First-principles data

crystal & case & method & largest force drawing H back toward the surface [eV/Å] & vertical rise Δz of H at maximum force [Å] & ejection angle from the surface normal as the H clears the surface [degrees] & lateral KE of the ejected H as it comes clear [eV] & slab KE as H clears the surface [eV] & Δr_max of the slab atoms as the ejected H comes clear [Å] \\
\hline
hydroxylated β-Ga2O3(010), with 5.8 terminal OH and 5.8 bridging OH per nm² & recoil ejection of H from the surface, kick along the outward normal to the H atom, which has 1 H-O bond to the surface and is outermost, 1.37 nm² cell at 0 K, one trajectory after a recoil of 5.703 eV & r²SCAN molecular dynamics & 6.04 & 0.35 & 17 & 0.02 & 0.10 & 0.33 \\